DFT results

## CsTi<sub>2</sub>OTe<sub>2</sub> (P4/mmm, No. 123)
r²SCAN results
maximum local moment m<sub>max</sub>: 0.68 Bohr magnetons
net magnetization: 0.00 T
magnitude of the spin polarization at the Fermi level: 0.00 %
ferromagnetic stabilization energy relative to the lowest competing magnetic order: -41 meV per magnetic atom

## Li<sub>5</sub>CoN<sub>3</sub> (C2/m, No. 12)
r²SCAN results
maximum local moment m<sub>max</sub>: 2.43 Bohr magnetons
net magnetization: 0.00 T
ferromagnetic stabilization energy relative to the lowest competing magnetic order: -156 meV per magnetic atom

## Co<sub>9</sub>ReO<sub>4</sub>(OH)<sub>17</sub> (P3m1, No. 156)
r²SCAN+U+rVV10 results
remark: the magnetic order is undecided
maximum local moment m<sub>max</sub>: 2.64 Bohr magnetons
net magnetization: 0.19 T
ferromagnetic stabilization energy relative to the lowest competing magnetic order: -1 meV per magnetic atom

## CsCu6O8 (Pmmm)
r²SCAN results
remark: the magnetic order is undecided
maximum local moment m<sub>max</sub>: 0.49 Bohr magnetons
net magnetization: 0.00 T
magnitude of the spin polarization at the Fermi level: 0.00 %
ferromagnetic stabilization energy relative to the lowest competing magnetic order: -18 meV per magnetic atom